Simulation summary

Task: estimate the DFT-HSE06 result for IrCu8 (I4/mmm) (+1.5% [110] uniaxial strain).
Answer: density of states within about 0.2 eV of the Fermi energy 0.288 states/eV per atom, energy difference ΔE with respect to the unstrained lattice 0.640 meV per atom and uniaxial stress (+ tensile, − compressive) 1.042 GPa

Q: What does optB88-vdW give for Ba2LaZrO6 (C2/m) (-0.8% [010] uniaxial strain)?
A: The density of states within about 0.2 eV of the Fermi energy is 1.086 states/eV per atom.

Task: estimate the DFT-r2SCAN result for NaRhTe2 (R-3m) (remark: without LO-TO splitting).
Answer: highest Γ-point phonon frequency 198 1/cm

Q: What does SG4 give for CdIn2GeSb4 (I-42m)?
A: The calculated band gap is 0.00 eV.

Q: What does DFT-r2SCAN give for Au2AgPdIn2 (C2) (remark: doubtful: the cells may differ in a second way, such as a distortion that only some of them made, so their differences needn't come from the stated change)?
A: The softest optical mode frequency at q = 0 (negative if unstable) is 40.04 1/cm.

Task: estimate the PET-OMAD-S (machine-learned potential) result for ordered CdS0.75Se0.125Te0.125 (R3m) (+1% [0001] uniaxial strain).
Answer: atomic volume 26.3 Å³/atom

Task: estimate the DFT-PBEsol result for V5Ga (Cmmm).
Answer: density of states within about 0.2 eV of the Fermi energy 1.019 states/eV per atom, G_VRH 61.35 GPa, E_Hill 165.8 GPa, ν_H 0.351, polycrystalline longitudinal sound velocity 6.250 km s⁻¹ and S-wave velocity of the polycrystalline material 2.993 km s⁻¹

Q: What does PET-MAD-S 1.6+D3(BJ) (machine-learned potential) give for AtBr3 (Cmc21) (remark: doubtful: it relaxed to a cell whose proportions differ from the given one's by over 8%; without LO-TO splitting)?
A: The highest Γ-point phonon frequency is 193 1/cm.

Task: estimate the MACE-MPA-0 (machine-learned potential) result for PdAu2Zn (I-4m2).
Answer: G_VRH 16.96 GPa, E_Hill 48.75 GPa, single-crystal elastic constant C11 139.1 GPa, single-crystal elastic constant C12 137.4 GPa, single-crystal elastic constant C13 114.6 GPa and single-crystal elastic constant C33 152.0 GPa

Q: What does SevenNet-0 (machine-learned potential) give for Al2SSe2 (Cm)?
A: The ΔH_f is -0.92 eV atom⁻¹.

Task: estimate the DFT-HSE06 result for ordered In0.25Al0.75Sb0.5As0.5 (P3m1).
Answer: calculated smallest direct gap 0.417 eV

Task: estimate the DFT-PBEsol result for MoBr3 (R-3c) (remark: not the ground state; doubtful: two programs disagree under PBEsol).
Answer: magnetic moment per atom 0.75 μB per atom

Task: estimate the DFT (LDA) result for ZnSnCl6 (R-3).
Answer: softest optical mode frequency at q = 0 (negative if unstable) 71.17 1/cm

Task: estimate the DFT-PBEsol result for Be2PN3 (Cmc21) (+0.75% [001] uniaxial strain) (remark: without LO-TO splitting).
Answer: highest Γ-point phonon frequency 1009 1/cm

Q: What does LDA (VWN) give for TiNiP (P63/mmc)?
A: The density of states within about 0.2 eV of the Fermi energy is 0.715 states/eV per atom.

Q: What does DFT-r2SCAN give for KNaZn2Sb2 (P-3m1)?
A: The ΔH_f is -0.47 eV atom⁻¹.

Q: What does DFT-PBEsol give for SrPdCl4 (I4/mcm)?
A: The hole conductivity effective mass (directional harmonic mean) is 1.940 m_0, the G_VRH is 13.97 GPa, the E_Hill is 37.53 GPa, the single-crystal elastic constant C11 is 52.67 GPa, the single-crystal elastic constant C12 is 32.42 GPa and the single-crystal elastic constant C13 is 30.77 GPa.

Q: What does M06-SX give for Ba2MgCaSe4 (P2/m)?
A: The calculated smallest direct gap is 2.805 eV.

Task: estimate the DFT-r2SCAN result for KSrI3 (Cmcm) (at 4 GPa).
Answer: softest optical mode frequency at q = 0 (negative if unstable) 22.01 1/cm, mean clamped-ion dielectric constant 3.574 and long-wavelength index of refraction (isotropic average) 1.891

Q: What does DFT-r2SCAN give for Rb2SeF6 (Fm-3m)?
A: The softest optical mode frequency at q = 0 (negative if unstable) is 63.51 1/cm.

Task: estimate the DFT-HSE06 result for CdIn2SiN4 (I-42m) (15 GPa).
Answer: atomic volume 12.5 Å³/atom

Q: What does OFR2 give for TiIrPt (P63/mmc) (remark: doubtful: it includes the strain energy of another functional's geometry)?
A: The ΔH_f is -0.80 eV atom⁻¹.

Q: What does DFT-PBEsol give for BaS (R3m)?
A: The calculated smallest direct gap is 2.366 eV.
In experiments on BaS (NaCl type, Fm-3m), the smallest direct gap is 3.94 eV (single crystal, 2 K, direct gap at X point).

Q: What does DFT-r2SCAN give for ordered Cd0.25Zn0.75Se0.5Te0.5 (R3m) (+0.75% [11-20] uniaxial strain) (remark: without LO-TO splitting)?
A: The highest Γ-point phonon frequency is 223 1/cm.